Within r²SCAN, CeCu2Al3 (space group P6/mmm) is found to have a Ce 5d PDOS at EF (states/eV/Ce atom) of 0.62, a Ce 4f PDOS at EF (states/eV/Ce atom) of 0.68, a Cu 3d PDOS at EF (states/eV/Cu atom) of 0.076 and an Al 3p PDOS at EF (states/eV/Al atom) of 0.21.
C4H9CdCl3N2O (space group P21/c) was studied in HSE, where its calculated min. direct gap equals 5.56 eV and its calculated Eg^SOC equals 5.43 eV.